DFT results

compound & symmetry & case & theory & remark & result \\
\hline
SrInO$_{6}$I & P312, #149 & - & B3LYP & - & elastic constant C33 93.05 GPa; elastic constant C44 35.01 GPa; Poisson's ratio (Hill average) 0.292; longitudinal speed of sound in a polycrystal 5.208 km/s; transverse speed of sound in a polycrystal 2.823 km/s; elastic Debye temperature 378.3 K \\
GaInNAs & Pmn2$_{1}$, #31 & -3% (001) biaxial strain & PBEsol & - & calculated band gap 0.00 eV \\
BaPt3Cu2 & P6/mmm & - & HSEsol & - & volume 17.6 Å³ per atom \\
strontium hexafluorotitanate (SrTiF$_{6}$) & R$\bar{3}$m, #166 & - & r2SCAN & - & lowest optical phonon at the zone centre (negative if imaginary) -48.04 cm⁻¹; mean electronic relative permittivity 2.518; long-wavelength refractive index (mean over directions) 1.587; birefringence (extraordinary less ordinary index) 0.041 \\
Mg$_{2}$Cd$_{3}$S$_{5}$ & Imm2, #44 & +2% (100) biaxial strain & SevenNet-l3i5+D3(BJ) (machine-learned potential) & - & energy relative to the unstrained cell 4.731 meV/atom; mean in-plane stress, positive in tension 1.612 GPa \\
Li$_{2}$RhO$_{2}$F & P$\bar{3}$m1, #164 & - & optB88-vdW & doubtful & hole mass (harmonic mean over directions) 5.518 m_e \\
LiAlS$_{2}$O$_{8}$ & C2/m, #12 & - & MS-PBEl & doubtful: it relaxed to a cell whose proportions differ from the given one's by over 8% & calculated band gap 6.48 eV \\
Ag$_{4}$CaBi$_{2}$ & R$\bar{3}$m, #166 & - & HSE06 & - & volume 23.7 Å³ per atom \\